compound, space group, system, method, result
Ca2CuGa, #225, -, PET-OMat-S (machine-learned potential), energy of formation -0.21 eV per atom
B1 MgSe, -, -, LDA, volume 20.1 Å³ per atom
CuRu3Si2, #123, -, PBEsol, bulk modulus 251 GPa
MoN, P63/mmc, at 4.5 GPa, PBEsol+DMFT, largest lasting moment of a d shell in the paramagnet 0.090 μB; largest instantaneous moment of a d shell 1.666 μB; mass enhancement of the quasiparticles 1.108